KLuO2 (R-3m, no. 166) / DFT-r2SCAN / formation energy -3.0 eV/atom
Ti3AlC2 (P63/mmc) / DFT-r2SCAN / formation energy -0.9 eV/atom
K7AgSi4O12 (Pm, no. 6) / DFT-r2SCAN / formation energy -2.4 eV/atom
Na2ScInS4 (P2/m, no. 10) / r2SCAN+rVV10 / formation energy -1.6 eV/atom
HfTa3C4 (Pm-3m, no. 221) / DFT-r2SCAN / formation energy -0.8 eV/atom
InAt (Fm-3m, no. 225) / DFT-HSE06 / formation energy -0.4 eV/atom
Zn16GaZr18N36 (P3m1, no. 156) / DFT-r2SCAN / formation energy -1.1 eV/atom
GaAlTe2 (R3m) / r2SCAN+rVV10 / formation energy -0.4 eV/atom